First-principles data

## AgInSn<sub>2</sub> (space group P4/mmm, no. 123), Pb<sub>Ag</sub>, site fraction 1/9
DFT-r2SCAN results
energy of substitution: 0.26 eV

## VNi<sub>3</sub>Se<sub>4</sub> (space group P-43m, no. 215), Cr<sub>V</sub>, site fraction 1/4
DFT-r2SCAN results
remark: doubtful: the cells may be in different spin or electronic states, so their differences needn't come from the stated change
energy of substitution: 0.50 eV

## CoCuAl (space group F-43m), Li substituting for Cu, 1 in 16
DFT-r2SCAN results
remark: doubtful: the cells may be in different spin or electronic states, so their differences needn't come from the stated change
energy of substitution: -3.58 eV

## Zr<sub>4</sub>AlN<sub>2</sub> (space group Cmcm, no. 63), Cl<sub>N</sub>, site fraction 1/8
DFT-PBEsol results
remark: doubtful: it relaxed to a cell whose proportions differ from the given one's by over 8%
energy of substitution: 2.49 eV

## WC-type niobium(III) nitride (space group P-6m2, no. 187), Co<sub>Nb</sub>, site fraction 1/18
DFT-HSE06 results
energy of substitution: 4.38 eV

## MoN (space group P63/mmc), Zr substituting for Mo (site 1 of 2), 1 in 36
BLYP results
remark: doubtful: it includes the strain energy of another functional's geometry
energy of substitution: -2.42 eV

## Sc<sub>4</sub>AsS<sub>2</sub> (space group P2<sub>1</sub>/m, no. 11), Si<sub>As</sub>, site fraction 1/4
DFT (LDA) results
remark: doubtful: it includes the strain energy of another functional's geometry
energy of substitution: 1.28 eV

## Cs<sub>3</sub>KS<sub>2</sub> (space group P-4m2, no. 115), Bi<sub>S</sub>, site fraction 1/8
MACE-MPA-0+D3(BJ) (machine-learned potential) results
energy of substitution: 2.66 eV